First-principles data

| compound | symmetry | case | functional | remark | result |
|---|---|---|---|---|---|
| Pt2Al3 | P-3m1 | - | HSE12s | - | density of states N(E) averaged over approximately EF ± 0.2 eV 0.156 states/eV per atom |
| Au2CoCuSn2 | Immm | +1.5% uniaxial strain along [100] | HSE06 hybrid DFT | not the ground state | density of states N(E) averaged over approximately EF ± 0.2 eV 0.314 states/eV per atom; spin polarization ratio near the Fermi energy -15.69 %; maximum local spin moment 2.046 μB |
| Ni3In2Ge | P6/mmm | on the lattice of Ni3In2Sn | DFT-LDA | - | density of states N(E) averaged over approximately EF ± 0.2 eV 0.656 states/eV per atom; maximum local spin moment 0.000 μB |
| HgNi | Pm-3m | on the lattice of AuNi | DFT-LDA | - | density of states N(E) averaged over approximately EF ± 0.2 eV 0.518 states/eV per atom; mean carrier speed at the Fermi energy 6.348 10⁵ m/s; maximum local spin moment 0.000 μB |
| MgRh5 | R32 | - | r2SCAN+SOC | - | density of states N(E) averaged over approximately EF ± 0.2 eV 1.378 states/eV per atom |
| Al4Mo3Rh | Cmmm | - | HISS | - | density of states N(E) averaged over approximately EF ± 0.2 eV 0.395 states/eV per atom |
| SeSiZr3 | Cmcm | +2.4% biaxial strain in the (001) plane, other dimensions held | DFT (PBEsol) | - | density of states N(E) averaged over approximately EF ± 0.2 eV 0.670 states/eV per atom; total energy per atom referenced to zero strain 17.75 meV atom⁻¹; ⟨σ∥⟩ (tension positive) 5.439 GPa |
| Mo2Nb | P4/nmm | - | DFT-LDA | - | density of states N(E) averaged over approximately EF ± 0.2 eV 0.568 states/eV per atom |
| Hf3NO | R3m | on the lattice of Hf3CN | HISS | - | density of states N(E) averaged over approximately EF ± 0.2 eV 0.279 states/eV per atom |
| V6GaSb | Pm-3 | on the lattice of V6SnSb | optB86b-vdW | - | density of states N(E) averaged over approximately EF ± 0.2 eV 1.692 states/eV per atom |
| Mo2P3 | P-6m2 | +0.75% biaxial strain in the (0001) plane | WC | - | density of states N(E) averaged over approximately EF ± 0.2 eV 0.217 states/eV per atom |
| Ge6PbSi | I-4 | +3% biaxial strain in the (001) plane, other dimensions held | GFN1-xTB (tight binding) | - | density of states N(E) averaged over approximately EF ± 0.2 eV 0.031 states/eV per atom; total energy per atom referenced to zero strain 19.09 meV atom⁻¹; ⟨σ∥⟩ (tension positive) 3.636 GPa |
| GeTiV | P4/nmm | +2.4% shear strain between [001] and [110] | r2SCAN meta-GGA | - | density of states N(E) averaged over approximately EF ± 0.2 eV 0.530 states/eV per atom; unscreened plasma energy averaged over polarisation directions 3.810 eV; (ρλ)_avg over directions 13.73 10⁻¹⁶ Ω m²; total energy per atom referenced to zero strain 2.513 meV atom⁻¹; shear component of the stress tensor 2.242 GPa |
| Ag2CaMg2 | I4/mmm | +2% biaxial strain in the (100) plane, other dimensions held | SCAN | - | density of states N(E) averaged over approximately EF ± 0.2 eV 0.461 states/eV per atom |
| rock-salt CZr | - | - | HSE06 hybrid DFT | - | density of states N(E) averaged over approximately EF ± 0.2 eV 0.097 states/eV per atom |
| AlSn3Cu2 | Fmm2 | -3.6% uniaxial strain along [010], other dimensions held | revTPSS | - | density of states N(E) averaged over approximately EF ± 0.2 eV 0.348 states/eV per atom |